Computed values

- gas-phase ion-pair formation e⁻ + SeCl(OiPr) → Se(OiPr)⁺ + Cl⁻ + e⁻: B2GP-PLYP-D3(BJ)//ωB97X-D3(BJ) (remark: not checked against measurements) thermodynamic energy threshold E_thr at 0 K 7.34 eV
- gas-phase dissociative ionization e⁻ + SnH3(iPr) → SnH3 + iPr⁺ + 2 e⁻: PBE0-D3(BJ)//ωB97X-D3(BJ) (remark: not checked against measurements) thermodynamic energy threshold E_thr at 0 K 9.82 eV